At the OFR2 level, V₂Au in I4/mmm, tetragonal shows a density of states within about 0.2 eV of the Fermi energy of 0.675 states/eV per atom and an average Fermi velocity of 3.430 10⁵ m/s.
At the PBEsol+SOC level, EuZnSbF in P4/nmm, tetragonal (+2.25% shear strain between [001] and [100]) shows a density of states within about 0.2 eV of the Fermi energy of 1.251 states/eV per atom, a maximum atom-resolved spin moment of 6.576 Bohr magnetons and a magnitude of the largest atomic orbital magnetic moment of 0.203 Bohr magnetons.
At the DFT (LDA) level, AgTlVF₆ in F-43m, cubic shows a density of states within about 0.2 eV of the Fermi energy of 0.908 states/eV per atom, a spin polarisation in the vicinity of the Fermi level of 100 % and a maximum atom-resolved spin moment of 1.020 Bohr magnetons.
At the WC level, Ca₅Au₄Pb in P4/mmm, tetragonal (remark: doubtful) shows a density of states within about 0.2 eV of the Fermi energy of 0.552 states/eV per atom.
According to HISS+SOC, InSb in P-6m2 has a density of states within about 0.2 eV of the Fermi energy of 0.416 states/eV per atom and an average Fermi velocity of 12.88 10⁵ m/s.
At the PBEsol+SOC level, WFe₂Ni in P4/mmm, tetragonal (-0.8% biaxial strain in the (001) plane) shows a density of states within about 0.2 eV of the Fermi energy of 0.829 states/eV per atom, a maximum atom-resolved spin moment of 1.013 Bohr magnetons and a magnitude of the largest atomic orbital magnetic moment of 0.036 Bohr magnetons.
According to DFT-r2SCAN, Ba₂In₇Sn in P-4m2, tetragonal (-1% uniaxial strain along [110]) (remark: doubtful) has a density of states within about 0.2 eV of the Fermi energy of 0.257 states/eV per atom.
At the optB86b-vdW level, Mg₃Pd₄Ga₂ in P-3m1, trigonal (-1.2% biaxial strain in the (0001) plane) shows a density of states within about 0.2 eV of the Fermi energy of 0.367 states/eV per atom.
According to BEEF-vdW, FeMg₆Ge₂ in P-62m, hexagonal has a density of states within about 0.2 eV of the Fermi energy of 0.401 states/eV per atom, a spin polarisation in the vicinity of the Fermi level of -19.70 % and a maximum atom-resolved spin moment of 2.084 Bohr magnetons.
At the LDA+SOC level, SnPt₂SSe₅ in P3m1, trigonal (+3% biaxial strain in the (0001) plane, other dimensions held) shows a density of states within about 0.2 eV of the Fermi energy of 0.162 states/eV per atom.
At the DFT (LDA) level, CoPt₂Cu in P4/mmm, tetragonal shows a density of states within about 0.2 eV of the Fermi energy of 0.773 states/eV per atom, an average Fermi velocity of 4.118 10⁵ m/s, a spin polarisation in the vicinity of the Fermi level of -42.31 % and a maximum atom-resolved spin moment of 1.904 Bohr magnetons.
According to HSE12+SOC, PtInPb in P4/nmm, tetragonal has a density of states within about 0.2 eV of the Fermi energy of 0.324 states/eV per atom.
At the DFT-r2SCAN level, Sc₆C₂N in C2/m, monoclinic (on the lattice of Y6C2N) shows a density of states within about 0.2 eV of the Fermi energy of 1.080 states/eV per atom.
According to PBEsol+SOC, CeIrAl₄Ga₂ in P4/mmm, tetragonal (at 6 GPa) has a density of states within about 0.2 eV of the Fermi energy of 1.110 states/eV per atom.
According to HLE17, Pd₃Si₄ in R-3m, rhombohedral has a density of states within about 0.2 eV of the Fermi energy of 0.376 states/eV per atom.
According to MS-PBEl, Au₅Ag₄Sn in P3m1, trigonal has a density of states within about 0.2 eV of the Fermi energy of 0.281 states/eV per atom.